Simulation summary

We ran r²SCAN+rVV10 on a slab model of the monoclinic HfO$_{2}$ (001) surface (P21/c, free-standing, 6 cation layers) (2×1 cell, bare, doped with 1 N for O and 1 F for O per 53 Å² cell, dopants in the middle layers) (remark: not checked against measurements; the k-mesh can miss a band edge) and found that its ionisation energy on the higher-vacuum-level side is 7.41 eV, its ionization energy (IE) on the side with the lower vacuum energy is 6.95 eV, its E$_{vac}$ − E$_{CBM}$ at the surface with the higher vacuum level is 3.66 eV, its lower-vacuum-level-side electron affinity is 3.20 eV and its calculated VBM–CBM gap (counting any surface states) is 3.8 eV.

We ran optB88-vdW//rev-vdW-DF2 on BH$_{3}$* → BH$_{2}$* + H* on Ir(111) at an hfac precoverage of 1.9 nm⁻² (1.61 nm² cell, hfac: hexafluoroacetylacetonate) (remark: the same calculation in rev-vdW-DF2 missed its lab check on clean surfaces' barriers; any barrier to entering the layer is left out; no saddle was found on the path) and found that its E$_{max}$ of the proposed path vs. gas-phase reactant is -2.21 eV.